Simulation summary

* F2 O1 Pt1, chlorine substituting for fluorine (2-fold site) in a sheet, 1/16 substitution: r2SCAN+D3(BJ)-ATM (remark: doubtful: the cell isn't fully relaxed) EA 7.8 eV
* Al4 Au1 Ba2 Pt1 (Amm2): r2SCAN+SOC D(E) averaged from about 0.2 eV below to about 0.2 eV above E_F 0.495 states/eV per atom
* Ca1 Mn7 O12 (Im-3), fluorine substituting for oxygen, 8.33% F substitution: LDA (remark: not the ground state) D(E) averaged from about 0.4 eV below to about 0.4 eV above E_F 0.491 states/eV per atom, spin polarization ratio near the Fermi energy -28.64 %, total spin moment m_s of the cell 26.89 Bohr magnetons, maximum spin magnetic moment on a single atom 3.772 Bohr magnetons
* CaSn2S4 (Ama2), Bi substituting for Sn (4-fold site), 25% Bi: r2SCAN calculated widest gap in the density of states around E_F 0.416 eV, calculated HOMO-LUMO gap 0.000 eV
* Br6 K2 La1 Rb1 (R3): RS-DDH calculated widest gap in the density of states around E_F 7.554 eV, calculated HOMO-LUMO gap 7.554 eV
* As2 Ga3 P1(110) surface (C222_1), film 5.3 angstroms in thickness: PBEsol (remark: doubtful: the cells may differ in a second way, such as a distortion that only some of them made, so their differences needn't come from the stated change) EA 3.6 eV
* Ba1 Ga1 Ir1 Sr1(11-20) surface (R3m), film 8.7 angstroms in thickness: HSE06 (remark: doubtful: it includes the strain energy of another functional's geometry) surface energy 0.5 J/m2
* Be1 Te3 Zn2(100) surface (Imm2), film 10.4 angstroms in thickness: r2SCAN+rVV10 EA 3.3 eV
* ordered ZrIn0.5Al0.5(100) surface (I4/mmm), film 8.6 angstroms in thickness: PBEsol surface energy 1.5 J/m2
* C2 Ga1 S1 Ti4 (P-6m2), mercury substituting for gallium, 1/4 substitution: PBEsol ΔE_sub 0.7 eV
* Al3 V2, thin (100)-oriented layer, approx. thickness: 9 Å, orientation: {310} (parent cubic basis), substitution: In for outermost Al: PBEsol vacuum work function 4.1 eV
* Fe4 Mo1(110) surface (I4/m), film 18.0 angstroms in thickness: MS-B86bl (remark: doubtful) net magnetization 1.8 μ_B/atom
* Ag2 Pd9 Sc1 (P4/mmm), cadmium substituting for silver, 1/8 substitution: HSEsol D(E) averaged from about 0.4 eV below to about 0.4 eV above E_F 0.609 states/eV per atom
* Co3 Ti4 (P6_3/m): optB86b-vdW (remark: doubtful: it includes the strain energy of another functional's geometry) enthalpy of formation -0.3 eV per atom
* iridium diboride (Pmmn): PET-OMat-S (machine-learned potential) enthalpy of formation -0.1 eV per atom
* C4 Hf1 Mo1 Ta2 (I-4m2), tin substituting for tantalum (site 1 of 2), 25% Sn substitution: WC D(E) averaged from about 0.4 eV below to about 0.4 eV above E_F 0.327 states/eV per atom